Simulation summary

r2SCAN on HSE06 geometries predicts that a silicon-on-nitrogen antisite defect in β-trisilicon tetranitride (#176) (charge +2, spin 1/2, on the N site with 3 Si at a mean 1.73 Å, about C1 symmetry, nucleus: Si with 3 N at 1.69 to 1.72 Å and 1 Si at 2.21 Å, 2.21 Å from the atom with the most spin) has a net spin on the atom (in its Voronoi cell) of 0.026 electrons.

PBEsol on HSE06 geometries predicts that a pair made of an interstitial hydrogen atom and a germanium substitutional in diamond cubic elemental silicon (#227) (charge 0, spin 1/2, about C3v symmetry, nucleus: Si with 4 Si at 2.34 to 2.36 Å, 8.15 Å from the atom with the most spin, mean of 3 alike) (remark: this charge is never the stable one; probably depends on the cell's size) has a net spin on the atom (in its Voronoi cell) of 0.010 electrons.

DFT-HSE06 gives a pair made of a missing carbon atom and a substitutional fluorine impurity at the carbon site in 4H-carborundum (#186) (4H polytype, charge 0, spin 1/2, on the quasi-cubic site of C and the quasi-cubic site of C, about C1 symmetry, nucleus: Si with 3 C at 1.83 to 1.86 Å, with the most spin) a net spin on the atom (in its Voronoi cell) of 0.435 electrons, a net s spin on the atom (in its PAW sphere) of 0.037 electrons and a net p spin on the atom (in its PAW sphere) of 0.185 electrons.

DFT-HSE06 gives a substitutional zirconium impurity at the silicon site in quartz (silicon(IV) oxide) (#154) (charge -1, spin 1/2, about C2 symmetry, nucleus: Zr with 4 O at 2.00 to 2.02 Å, part of the defect and with the most spin) (remark: a lower, rearranged state exists) a net spin on the atom (in its Voronoi cell) of 0.644 electrons, a net s spin on the atom (in its PAW sphere) of 0.088 electrons, a net p spin on the atom (in its PAW sphere) of -0.004 electrons, a net d spin on the atom (in its PAW sphere) of 0.393 electrons and a net f spin on the atom (in its PAW sphere) of 0.001 electrons.

r2SCAN on HSE06 geometries gives a substitutional manganese impurity at the hafnium site in monoclinic hafnium dioxide (#14) (charge -1, spin 2, about C1 symmetry, nucleus: Hf with 7 O at 2.04 to 2.25 Å, 3.1 Å from the atom with the most spin) a net spin on the atom (in its Voronoi cell) of 0.004 electrons.